PBEsol predicts that tetragonal La2N (P4/mmm, tetragonal) has a minimum optical phonon frequency ω_min at the Γ point (imaginary modes negative) of 91.42 cm-1, a phonon-induced electrical resistivity parallel to the basal plane at room temperature of 32.73 μΩ·cm, a c-axis ρ_e-ph at room temperature of 45.93 μΩ·cm, a λ of 0.820 and a 300 K electron mean free path of 3.515 nm.
PET-OMat-S (machine-learned potential) gives monoclinic Nb2WTiC4 (Cm, monoclinic) a minimum optical phonon frequency ω_min at the Γ point (imaginary modes negative) of 129.4 cm-1.